Simulation summary

a-Ga-Zn-O (cation ratio Ga:Zn = 1:5), Ga atom (bonded to 4 O; 3.94 Å from the defect) at an O vacancy holding one H (charge -1; as H on metal; the missing O was bonded to 4 Zn; nearest metals Zn at 1.4 Å, Zn at 1.6 Å, Zn at 1.8 Å, Zn at 2.2 Å and Zn at 3.6 Å) / DFT-r2SCAN (remark: such values missed their lab check; a learned potential made the glass; metals trap two of the electrons, and in HSE06 such forms are almost never as stable as charge +1) / quadrupole interaction constant C_Q of the ⁷¹Ga nucleus 24.7 MHz / EFG tensor asymmetry 0.51
a-Ga-Zn-O (cation ratio Ga:Zn = 1:1), Ga atom (bonded to 4 O; 2.85 Å from the defect) at interstitial H (charge -1; as a hydroxyl; nearest metals Ga at 2.4 Å, Ga at 2.5 Å, Zn at 2.5 Å, Ga at 2.7 Å and Ga at 2.9 Å) / LAK on r2SCAN geometries (remark: such values missed their lab check; a learned potential made the glass; metals trap two of the electrons, and in HSE06 such forms are almost never as stable as charge +1; includes a lasting rearrangement of the glass) / quadrupole interaction constant C_Q of the ⁷¹Ga nucleus 15.7 MHz